r²SCAN+U shifted to the HSE06 gap run on orthorhombic Fe2(HPO3)F2 (Pnma, #62) finished: direct absorption onset at α = 1 μm⁻¹ = 4.17 eV, computed absorption onset energy minus bandgap = 0.10 eV, direct absorption onset at α = 10 μm⁻¹ = 6.77 eV, absorption coefficient at 589 nm from direct transitions = 0.00 per μm, photovoltaic efficiency limit of a 0.5 μm film from direct optical transitions = 0.0 %
r²SCAN+rVV10 run on rhombohedral Sr3Y3ScSe8 (R-3m, #166) finished: E_f = -2.19 eV per atom
r2SCAN run on tetragonal Hf2CoRh (P4/mmm, #123) finished: electronic DOS at the Fermi energy = 0.54 per eV per atom
r2SCAN run on GdNiBC (P4/nmm) finished: mean Bader basin volume V_Bader of Gd = 15.1 Å3, mean Bader basin volume V_Bader of Ni = 12.0 Å3, mean Bader basin volume V_Bader of B = 6.5 Å3, mean Bader basin volume V_Bader of C = 15.6 Å3
r2SCAN run on WRuB (C2/m) finished: computed E_g (with SOC) = 0.00 eV
r²SCAN+rVV10 run on rhombohedral Zr6CI12 (R-3, #148) finished: Zr–C nearest-neighbor distance = 2.26 Å, Zr–I nearest-neighbor distance = 2.88 Å
r2SCAN run on orthorhombic Pd5Cu2Ga (Pbam, #55) finished: CIE 1976 lightness = 81, redness (a*) = 1, CIELAB b* = 4, colour coordinate C* (CIELAB) = 4
r2SCAN run on trigonal V5S6 (P-31c, #163) finished: fractional change in magnetic moment per fractional change in volume = 0.70, bulk modulus = 89.1 GPa